DFT results

formula, space group, system, functional, remark, result
YCuF6, R-3, "neutral F vacancy, 32-atom cell, from the pure elements", r2SCAN+D3(BJ), -, defect formation energy 2.39 eV
ordered Rb0.5Li0.5Cl (100) surface, "P4/nmm, no. 129", 7.1 Å thick, HSE12s, doubtful: it includes the strain energy of another functional's geometry, E_surf 0.20 J/m^2
Ca2NiSn2, "C2/m, no. 12", -, optB86b-vdW, -, density of states N(E) averaged over approximately E_F ± 0.4 eV 0.552 states/eV per atom
Mg3ZnCd2Se3Te3, Cm, -, PBEsol+D3, -, hole effective mass (harmonic mean over directions) 0.261 mₑ; energy relative to the composition-weighted average of MgCdSeTe and MgZnSeTe in their R3m forms -1.624 meV per atom
CrSb3S8, "R-3m, no. 166", -, hybrid DFT (HSE06), -, maximum spin magnetic moment on a single atom 2.888 μ_B
RhPt2Zn3, P4/mmm, "(110) surface, 10.7 Å film", r2SCAN+SOC, -, electron work function 4.98 eV
MoRh2, "Cmcm, no. 63", "neutral Rh_Mo, 36-site supercell, μ_Rh at the Rh-rich limit", hybrid DFT (HSE06), doubtful: it includes the strain energy of another functional's geometry, defect formation energy -0.54 eV
Al8P5Bi2As, "Pm, no. 6", -, DFT (r2SCAN), -, calculated electronic band gap 0.35 eV